First-principles data

Ba2Cu2FeF11 (P3_2) was studied in r2SCAN+U, where its Cu–F nearest-neighbor distance equals 1.87 Å, its Fe–F nearest-neighbor distance equals 1.90 Å and its Ba–F nearest-neighbor distance equals 2.65 Å.

Within r2SCAN+rVV10, Na3Pr2TbTe6 (C2/m) is found to have a Tb–Te nearest-neighbor distance of 3.11 Å, a Pr–Te nearest-neighbor distance of 3.19 Å and a Na–Te nearest-neighbor distance of 3.20 Å.

Within r2SCAN, Sc4CoGa (C2/c) is found to have a Sc–Co nearest-neighbor distance of 2.55 Å and a Sc–Ga nearest-neighbor distance of 2.88 Å.

Ba4GdCo3O12 (Cm) was studied in r2SCAN+U, where its Co–O nearest-neighbor distance equals 1.79 Å, its Gd–O nearest-neighbor distance equals 2.17 Å and its Ba–O nearest-neighbor distance equals 2.80 Å.

Within r2SCAN, EuMn2GeN (Cmcm) is found to have a Mn–N nearest-neighbor distance of 1.88 Å, a Mn–Ge nearest-neighbor distance of 2.53 Å and a Eu–N nearest-neighbor distance of 2.68 Å.

Within r2SCAN+rVV10, Na2AgPbCl8 (P-1) is found to have an Ag–Cl nearest-neighbor distance of 2.42 Å, a Pb–Cl nearest-neighbor distance of 2.50 Å and a Na–Cl nearest-neighbor distance of 2.68 Å.

Within r2SCAN, Sr2NiAuN (P4/mmm) is found to have a Ni–N nearest-neighbor distance of 1.79 Å, a Sr–N nearest-neighbor distance of 2.69 Å and a Sr–Au nearest-neighbor distance of 3.23 Å.

Within r2SCAN, Na2SrBe2F8 (R-3m) is found to have a Be–F nearest-neighbor distance of 1.54 Å, a Na–F nearest-neighbor distance of 2.34 Å and a Sr–F nearest-neighbor distance of 2.46 Å.

Within r2SCAN, Ta4Nb5In (P4/mmm) is found to have a Ta–Nb nearest-neighbor distance of 2.82 Å and a Nb–In nearest-neighbor distance of 2.94 Å.

Within r2SCAN, V (Im-3m) is found to have a V–V nearest-neighbor distance of 2.58 Å.

Within r2SCAN+rVV10, RbSrDyCl6 (P-31c) is found to have a Dy–Cl nearest-neighbor distance of 2.64 Å, a Sr–Cl nearest-neighbor distance of 2.88 Å and a Rb–Cl nearest-neighbor distance of 3.24 Å.

TlMnZrS3 (Cmcm) was studied in r2SCAN, where its Mn–S nearest-neighbor distance equals 2.33 Å, its Zr–S nearest-neighbor distance equals 2.62 Å and its Tl–S nearest-neighbor distance equals 3.22 Å.